| Compound | Space group | Case | Functional | Result |
|---|---|---|---|---|
| ordered CaMgSi$_{0.5}$Ge$_{0.5}$ | Pmc2$_1$, #26 | - | HSE06 | a-axis length 4.436 angstrom; lattice parameter b 8.324 angstrom; c-axis length 7.492 angstrom; density 2.755 g cm⁻³; average nearest-neighbour interatomic distance 2.864 angstrom |
| HMnOI | Pmc2$_1$, #26 | biaxially strained by -3% in the (010) plane | r2SCAN | a-axis length 3.653 angstrom; lattice parameter b 6.667 angstrom; c-axis length 10.71 angstrom; density 5.064 g cm⁻³; average nearest-neighbour interatomic distance 1.736 angstrom; shortest I–neighbor distance in the first coordination shell 2.773 angstrom |
| LaAg2O4 | I41/a | +0.75% biaxial strain in the (001) plane | r2SCAN | a-axis length 6.130 angstrom; c-axis length 10.35 angstrom; density 7.150 g cm⁻³; average nearest-neighbour interatomic distance 2.132 angstrom; shortest Ag–neighbor distance in the first coordination shell 2.064 angstrom; d$_{max}$ from Ag to its first coordination shell 2.079 angstrom |
| Sc$_6$Ru$_4$FeCo | P4/mmm, #123 | - | PBEsol | a-axis length 3.148 angstrom; c-axis length 18.85 angstrom; density 7.011 g cm⁻³; average nearest-neighbour interatomic distance 2.714 angstrom; shortest Ru–neighbor distance in the first coordination shell 2.703 angstrom; d$_{max}$ from Ru to its first coordination shell 3.226 angstrom |